Pb3S2Se (C2/c) was studied in PET-OMat-S (machine-learned potential), where its lowest optical phonon frequency at Γ (imaginary shown as negative) equals 14.29 cm⁻¹.